Simulation summary

Task: estimate the r2SCAN result for Hf2AlN3 [Immm].
Answer: energy of formation -1.55 eV per atom

Q: What does r2SCAN+D3(BJ) give for Ga3BP3Sb [Amm2]?
A: The energy of formation is -0.28 eV per atom.

Q: What does MACE-MPA-0+D3(BJ) (machine-learned potential) give for Rb2BaCd2O4 [C2/m] (fixed Cs2BaCd2O4 cell) (remark: without LO-TO splitting)?
A: The top optical phonon is 441 cm⁻¹.

Q: What does r2SCAN give for Hg3Zn3Se4Te2 [Cm] (P = 2 GPa)?
A: The lattice constant a is 15.65 Å, the lattice constant b is 4.237 Å, the lattice constant c is 10.14 Å, the density is 7.023 g/cm³, the mean distance to the nearest neighbour is 2.520 Å and the shortest distance from Zn to its first shell of neighbours is 2.424 Å.